Calculated properties

| Compound | Space group | System | Theory | Remark | Result |
|---|---|---|---|---|---|
| the reaction CH2NH* → CH2* + NH* on Ir(111) | - | - | harmonic transition-state theory on RPBE//rev-vdW-DF2 | - | log10 of the forward rate constant in s⁻¹ at 200 °C -0.6; log10 of the forward rate constant in s⁻¹ at 300 °C 2.0; log10 of the forward rate constant in s⁻¹ at 400 °C 3.8; 300 °C reverse rate constant per site at unit coverages, log10(k/s⁻¹) 0.4; log10 of the reaction probability per incident gas molecule at 300 °C -8.1 |
| ZrSi<sub>2</sub> | Cmcm | jump of one matrix zirconium atom into an adjacent vacant zirconium site, d = 3.69 Å, Δ(x, y, z) = (-1, 0, 0) in fractional coordinates | LAK + a wind-force scattering model | the same calculation in r2SCAN missed its lab check; its sign is often wrong in transition metals | electron-wind coefficient K = Z*<sub>wind</sub> ρ for current along the jump (negative for a push along the electron flow) -185 μΩ·cm |
| reaction Al(CH3)2(Cp)* → Al(CH3)(Cp)* + CH3* on Al-terminated RuAl(100) | - | - | r²SCAN+rVV10//rev-vdW-DF2 | this method puts whole depositions too far uphill | ΔE<sub>r</sub> (each adsorbed species calculated separately) 0.20 eV |
| a-InGaZnO<sub>4</sub> at a low density of 5.53 g/cm³ | - | Ga atom (neighbours O at 1.84, 1.86, 1.88 and 1.88 Å; nearest metal In at 3.06 Å; 2.42 Å from the defect) at an O vacancy holding two H (charge +1; as two H on metals; the missing O was bonded to 2 In, 1 Ga and 1 Zn; nearest metals Ga at 1.7 Å, Zn at 2.0 Å, In at 2.6 Å, In at 2.9 Å and Ga at 3.1 Å) | LAK on r²SCAN geometries | a learned potential made the glass; the structure isn't a minimum in HSE06; this form is never the stable one in HSE06 | spin-up minus spin-down s-electron count in the atomic PAW sphere -0.004 electrons; p spin population ρ<sub>p</sub> inside the atom's PAW sphere -0.006 electrons; spin-up minus spin-down d occupation in the atom's PAW sphere 0.000 electrons |
| CHCHCHCHCHCH + O → CHCHCHCHCHC + OH reaction with all species adsorbed on Rh(111) | - | - | rev-vdW-DF2 | not checked against measurements | ΔE<sub>r</sub> (each adsorbed species calculated separately) 0.09 eV |
| Ag | Fm-3m | In-Zn pair (In on Ag's site and Zn on Ag's site), 108-site supercell | PBEsol on rescaled r²SCAN geometries | the same calculation in r2SCAN missed its lab check on indium's pairs in Cu and Ag | maximum binding energy among the configurations examined (attraction positive) -0.003 eV |
| clean Co(0001) surface | - | surface Co atom (bonded to 9 Co, and to I of the adsorbate; level with the adsorbate-free surface's top heavy atom; one of 6 alike) beside reacted SiH2I2 (split into SiH (on Co), H (on Co) and 2 × I (on Co)), θ = 1.19 nm⁻² | r²SCAN+rVV10 | other products may be lower | d<sub>min</sub>(Co–Co) 2.40 Å; max. Co-Co bond distance 2.49 Å; length of the Co-I bond to the adsorbed species 2.63 Å |
| monoclinic HfO<sub>2</sub> | P2<sub>1</sub>/c | interstitial H atom next to a substitutional Zr impurity at the Hf site, net spin moment: 1 μB for charge 0, 0 μB for charge -1, metastable defect configuration for charge -1 | HISS | one charge is never the lowest (negative U); a lower electronic state was found; such values missed their lab check | optical ionization energy (vertical) for electron detrapping from charge -1 1.12 eV |